Computed values

## 4H-SiC covered by a-Pr$_{0.9}$Ti$_{0.1}$O$_{0.94}$N$_{0.4}$
r²SCAN results
remark: a learned potential made the glass
dielectric layer mass density: 5.886 g/cm³
insulator ε$_{∞}$: 4.932

## GaN covered by a-Ga$_{0.7}$Si$_{0.3}$O$_{1.65}$
r²SCAN results
remark: a learned potential made the glass
dielectric layer mass density: 3.774 g/cm³
insulator ε$_{∞}$: 2.767

## amorphous La0.9Hf0.1O1.55 on SiGe
r²SCAN results
remark: a learned potential made the glass; this method failed its lab check
dielectric layer mass density: 6.406 g/cm³
insulator ε$_{∞}$: 4.188

## 4H-SiC covered by a-B$_{0.7}$Sr$_{0.3}$O$_{1.35}$
r²SCAN results
remark: a learned potential made the glass
dielectric layer mass density: 2.665 g/cm³
insulator ε$_{∞}$: 2.302

## 4H-SiC covered by a-La$_{0.9}$Be$_{0.1}$O$_{1.45}$
r²SCAN results
remark: a learned potential made the glass
dielectric layer mass density: 6.034 g/cm³
insulator ε$_{∞}$: 4.191

## GaN covered by a-La$_{0.5}$Sc$_{0.5}$O$_{0.91}$N$_{0.39}$
r²SCAN results
remark: a learned potential made the glass
dielectric layer mass density: 4.965 g/cm³
insulator ε$_{∞}$: 4.933

## GaN covered by a-Mg$_{0.8}$Hf$_{0.2}$O$_{1.2}$
r²SCAN results
remark: a learned potential made the glass
dielectric layer mass density: 4.739 g/cm³
insulator ε$_{∞}$: 3.189

## 4H-SiC covered by a-P$_{0.5}$Sc$_{0.5}$O$_{1.71}$N$_{0.19}$
r²SCAN results
remark: a learned potential made the glass
dielectric layer mass density: 2.797 g/cm³
insulator ε$_{∞}$: 2.965